Computed values

tetragonal CsZn₄As₃ [P4/mmm], at a temperature of 300 K
functional: DFT (r2SCAN)
50% quantile of the κL-weighted phonon frequency distribution: 43 cm⁻¹
90% quantile of the κL-weighted phonon frequency distribution: 97 cm⁻¹

olivine LiMgAsO₄, at a temperature of 300 K
functional: DFT (r2SCAN)
50% quantile of the κL-weighted phonon frequency distribution: 65 cm⁻¹
90% quantile of the κL-weighted phonon frequency distribution: 159 cm⁻¹